First-principles data

| crystal | system | method | remark | only stable charge state within the gap of amorphous InGaZnO4 [e] |
|---|---|---|---|---|
| substitutional germanium (Ge_Si) near the interface in an amorphous SiO2-on-InGaZnO4 stack, both layers amorphous | distance to interface 2 = 5.7 Å, in a-SiO2, O coordination number 4 | TASK | one site in one model; shallow levels aren't counted | 0.00 |
| substitutional germanium (Ge_Ga) near the interface in an amorphous HfO2-on-InGaZnO4 stack, both layers amorphous | 2.9 Å from interface 1 on the amorphous InGaZnO4 side | HISS | one site in one model; shallow levels aren't counted | 1 |